Computed values

We ran hybrid DFT (HSE06) on single Cr adatom on a freestanding 1T-HfS2 monolayer (remark: such sites, shapes and spins missed their lab check) and found that its elevation of the chromium atom above the sheet's outer plane of atoms with charge +1 is 1.09 Å, its atomic charge of Cr by Bader partitioning, total charge +1 is 0.93 e, its net magnetic moment from spin at q = 0 is 4 Bohr magnetons, its separation between the Cr atom and its closest neighbour, S, for q = 0 is 2.37 Å, its elevation of the chromium atom above the sheet's outer plane of atoms with charge 0 is 1.01 Å and its atomic charge of Cr by Bader partitioning, total charge 0 is 0.91 e.
When HCOOH* → HCO* + OH* on CO/Ir(111) (CO precoverage = 7.8 nm⁻²) (lateral cell area: 1.03 nm²) is calculated with harmonic transition-state theory on rev-vdW-DF2 (remark: this method missed its lab check on clean surfaces' barriers; the layer rearranges into a higher form than its reference, and a lower one may exist), the 200 °C forward rate constant, log10(k/s⁻¹) is 5.3, the 300 °C forward rate constant, log10(k/s⁻¹) is 6.5, the 400 °C forward rate constant, log10(k/s⁻¹) is 7.3 and the log10 k_b (s⁻¹ per site, unit coverages) at 300 °C is 10.3.
When an O atom (neighbours Ga at 1.83 Å (which has 4 O), Ga at 1.84 Å (5 O), Ga at 2.02 Å (5 O)) in amorphous indium-gallium oxide (1:5 In:Ga) (defect-free, melt-quenched sample 4, broadened by 1 eV, energy scale aligned to the experimental peak of ZnO) is calculated with r2SCAN with half a core hole (remark: such values missed their lab check; a learned potential made the glass), the leading-edge position of the O K-edge XAS at σ_abs = 0.25 Mb is 532.40 eV, the centre of gravity of the oxygen K-edge X-ray absorption spectrum over 528–548 eV is 539.50 eV, the energy position of peak 1 of 3 in the O K-edge X-ray absorption near-edge structure is 534.0 eV, the O K-edge absorption peak energy (2nd of 3 peaks) is 540.3 eV and the energy of the 3rd of 3 peaks in the O K-edge XAS spectrum is 544.5 eV.
When the N_O–Al_Ti center in anatase (titanium dioxide) (charge +1, spin 1/2, about Cs symmetry, nucleus: Al with 4 O at 1.77 to 1.89 Å and 1 N at 1.88 Å, part of the defect, 1.88 Å from the atom with the most spin) is calculated with hybrid DFT (HSE06) (remark: the isotropic part lacks core polarization), the smallest-magnitude principal value of the ²⁷Al hyperfine tensor is -21.6 MHz, the intermediate-magnitude principal component of A(²⁷Al) is -23.5 MHz and the largest-magnitude principal value of the ²⁷Al hyperfine tensor is -24.3 MHz.
We ran DFT (r2SCAN) on Sc,H-codoped t-ZrO2 (P42/nmc) with 3.12% Sc on the cation sublattice and 1.56% H on the anion sublattice (σ = 0, single SQS configuration, Zr31ScO63H) (remark: the same calculation in r2SCAN+rVV10 missed its lab check) and found that its direction-averaged clamped-strain static permittivity is 54.9, its smallest principal value of ε_r^S (static) is 18.3, its intermediate principal static dielectric constant at constant strain is 72.3 and its greatest principal value of the static relative permittivity tensor at zero strain change is 74.0.
We ran r2SCAN+rVV10 on a single Nb adatom on a WSe2 monolayer (remark: this method missed its lab check on metal adatoms; one such structure, met by chance) and found that its adsorption energy of the atom from vacuum, after it has incorporated into or reconstructed the surface is -3.751 eV.
We ran LC-ωPBE-D3(BJ)/SMD//B3LYP-D4 on the aqueous oxidation of the Si-P bond of SiH2(OH)-PH2 (a cluster model of phosphorus-doped silicon) by H2O2 with HF (multi-step oxidation pathway, 3 extra explicit waters, 1 mol L⁻¹ pre-associated etchant) (remark: this method missed its lab check; the change with temperature is unreliable) and found that its lg(k/s⁻¹) per bond from Eyring theory at 80 °C and c(preassociated etchant) = 1 mol/L is -5.0.
When the N_O–Ca_Hf center in baddeleyite-type hafnium oxide (charge +2, spin 1/2, on the O site with 3 Hf at a mean 2.08 Å, about C1 symmetry, nucleus: O with 1 N at 1.36 Å, 2 Hf at 2.12 to 2.40 Å and 1 Ca at 2.29 Å, 1.36 Å from the atom with the most spin) is calculated with r2SCAN on HSE06 geometries, the quadrupolar coupling constant χ of oxygen-17 is -11.0 MHz and the integrated spin magnetization in the atom's Voronoi volume is 0.122 electrons.
When a C atom (in C2H5Zn; bonded to 3 H and C) of the adsorbed product of the step ZnEt2 → ZnEt* + Et* on Pt(111) (clean surface) (0.94 nm⁻² coverage) is calculated with PBEsol ΔSCF on r2SCAN+rVV10 geometries (remark: its lab check passed, but had no case like this; the program warned about the relaxation's electronic state; the product may have lower forms), the C 1s binding energy (referenced to the Fermi level, calibrated to one measured line) is 283.67 eV.
We ran DFT (r2SCAN) on Li on Ta's site in TaN (P-6m2) (remark: a structure wasn't relaxed in its final electronic state) and found that its Li Bader charge is 0.87 e, its local magnetic moment on Li is 0.02 Bohr magnetons, its relaxation volume is -2.5 Å³, its closest Li-N contact is 2.29 Å and its closest Li-Ta contact is 2.81 Å.
We ran HSE06 ΔSCF on a Ga atom (bonded to 3 N at 2.01 to 2.03 Å; 0.0 Å from the defect's centre; 0.5 Å into the Al0.25Ga0.75N from the interface at the metal face (0001) of Al0.25Ga0.75N) at a Ga dangling bond (backed by three N) (charge 0; spin moment 1 μB; 0.5 Å into the Al0.25Ga0.75N from the interface at the metal face (0001) of Al0.25Ga0.75N) in a stack of SiO2/Al0.25Ga0.75N stack with interfaces on the polar Al0.25Ga0.75N faces (remark: atoms' shifts narrowly missed their lab check; one small model of the interface; the mean of any spin-split line) and found that its Ga 2p BE shift vs. the same atom without the defect is 0.10 eV.
When gaseous La(OH)(OEt)2⁺ (doublet, cation of: diethoxo(hydroxo)lanthanum) is calculated with ωB97X-D3(BJ), the shortest center-to-ligand La-O distance is 2.102 Å, the maximum La–O distance (central atom to ligand) is 2.544 Å, the narrowest O–La–O angle is 98 deg and the maximum bond angle θ(O-La-O) is 112 deg.
When a Ga atom (bonded to 4 O and 1 H; to 4 O without the defect; 1.79 Å from the defect) at interstitial H (charge -1; as H on metal; nearest metals Zn at 1.6 Å, Ga at 1.8 Å, Ga at 2.9 Å, Zn at 3.1 Å and Zn at 3.2 Å) in amorphous gallium-zinc oxide (2:1 Ga:Zn) is calculated with HSE06 on r2SCAN geometries (remark: such values missed their lab check; a learned potential made the glass; usually not the lowest form at this charge; the sign means little, as η is near 1), the gallium-71 quadrupolar coupling C_Q is 11.5 MHz.
We ran r2SCAN+rVV10 on polar orthorhombic HfO2 (space group 29) with cation-site Al at 12.5% and compensating O vacancies on 3.12% of the O sublattice (Hf28Al4O62 SQS (one configuration), (001) film strained biaxially by 0%, collective polarization reversal with role reversal of polar and spacer layers) (remark: this method missed its lab check; a more distorted form of the stress-free polar phase is lower; real films switch at far lower fields) and found that its intrinsic E_c from the steepest slope of the path (forward) is 6.0 MV/cm and its intrinsic E_c from the steepest slope of the path (backward) is 6.4 MV/cm.
We ran HSE06 on r2SCAN geometries on an O atom (bonded to 3 In; 3.19 Å from the defect) at an O vacancy holding one H (charge -1; as H on metal; the missing O was bonded to 1 In, 1 Ga and 2 Zn; nearest metals Ga at 1.8 Å, Zn at 2.1 Å, In at 2.4 Å, Zn at 2.7 Å and Ga at 3.2 Å) in a-InGaZnO (In:Ga:Zn = 3:2:1) (remark: such values missed their lab check; a learned potential made the glass; it may ionize in a larger cell; metals trap two of the electrons, and in HSE06 such forms are almost never as stable as charge +1) and found that its ¹⁷O quadrupole coupling constant (C_Q) is 5.63 MHz.
We ran RPBE on r2SCAN geometries on the recoil ejection of Cl from the surface of Si(100)-(2×1), with one H on each dimer atom, then modified (added HCl: 5.1 per nm²) (kick along the outward normal to the Cl atom, which has 1 Cl-Si bond to the surface and is outermost, 1.18 nm² cell at 0 K) (remark: the same calculation in r2SCAN missed its lab check on differences between elements' cohesive energies) and found that its energy cost of removing a neutral chlorine atom with all atomic positions fixed is 4.15 eV.
When splitting of Ru(PF3)5* into Ru(PF3)4* and PF3* on the (0001) face of ruthenium with preadsorbed oxygen at 5.0 × 10¹⁴ cm⁻² (lateral cell area: 1.59 nm²) is calculated with rev-vdW-DF2 (remark: this method missed its lab check on clean surfaces' barriers; the barrier may be too high, as the path starts above the reactants' lowest state; further bonds break past the saddle), the forward barrier E_a,fwd, referenced to the adsorbed reactant is 1.58 eV and the energy of the activated complex relative to the reactant in the gas phase is 0.92 eV.
When Li_i migration in titanium diboride (#191) is calculated with PBEsol on r2SCAN geometries (remark: not checked against measurements), the E_m in the (001) plane is 0.35 eV and the activation energy for migration in three dimensions is 1.82 eV.
We ran hybrid DFT (HSE06) on V_O with added H near the a-HfO2/a-InGaZnO4 interface (2.0 Å deep in a-InGaZnO4, measured from interface 2) (remark: one site in one model; shallow levels aren't counted; the passivant doesn't stay bonded at the defect; includes a wider rearrangement of the stack; its depth differs with its charge) and found that its only stable charge state within the gap of amorphous InGaZnO4 is 3 e.
We ran DFT (r2SCAN) on an O atom (bonded to 2 In and 1 Zn; 3.44 Å from the defect) at an O vacancy (charge +2; the missing O was bonded to 2 In and 1 Ga; nearest metals Ga at 1.8 Å, In at 2.0 Å, In at 2.5 Å, In at 3.4 Å and Zn at 3.5 Å) in a-InGaZnO (In:Ga:Zn = 3:1:1) (remark: such values missed their lab check; a learned potential made the glass; includes a lasting rearrangement of the glass; the sign means little, as η is near 1) and found that its ¹⁷O quadrupole coupling constant (C_Q) is -4.71 MHz and its electric field gradient asymmetry parameter is 0.93.
We ran DD-RSH-CAM on Ca_Zr in PZT 50/50 (#160) (remark: this charge state isn't settled) and found that its r_min(Ca–O), charge state q = +2 is 2.21 Å, its off-center distance of the Ca dopant, charge state +2 is 0.09 Å, its r_min(Ca–O), charge state q = +1 is 2.15 Å, its off-center distance of the Ca dopant, charge state +1 is 0.19 Å, its r_min(Ca–O), charge state q = -2 is 2.18 Å and its off-center distance of the Ca dopant, charge state -2 is 0.08 Å.
When Rh(EtCp)(chd) adsorbed on Rh(111) precovered with 1.3 (EtCp) per nm² (1.57 nm² cell, chd: 1,3-cyclohexadiene) is calculated with optB88-vdW//rev-vdW-DF2 (remark: the same calculation in rev-vdW-DF2 missed its lab check on clean surfaces), the E_ads (negative if bound) is -1.33 eV and the ΔE_ads relative to the clean surface (positive = weaker adsorption) is 0.19 eV.
We ran HISS on the F_i–Li_Ga center in alpha-gallium nitride (M_tot = 0 μ_B at q = +1, M_tot = 1 μ_B at q = 0) (remark: the same atoms are lower as another defect; the spin is unsure; may be a broken-symmetry spin state; such values missed their lab check) and found that its lattice relaxation energy in charge state +1, starting from the relaxed structure of charge state 0 is 0.89 eV, its S_HR in charge state +1, from the geometry of charge state 0 is 26, its ħω_eff, charge state q = +1, along the +1/0 configuration coordinate is 30 meV, its lattice relaxation energy in charge state 0, starting from the relaxed structure of charge state +1 is 0.98 eV, its S_HR in charge state 0, from the geometry of charge state +1 is 26 and its ħω_eff, charge state q = 0, along the +1/0 configuration coordinate is 34 meV.
We ran DFT-PBEsol on wurtzite AlN with Mg on 16.7% of the cation sites and Hf on 16.7% of the cation sites ((0001) film at -3% biaxial strain, one quasi-random Al32Mg8Hf8N48 cell, uniform polarization reversal through the layered hexagonal structure) (remark: not checked against measurements) and found that its ferroelectric switching barrier is 447.2 meV per formula unit, its energy of the switched state referenced to the as-built state, dopants staying on the same sites is -5.4 meV per formula unit and its c-axis spontaneous polarization, half the polarization change on switching is 133.4 μC cm⁻².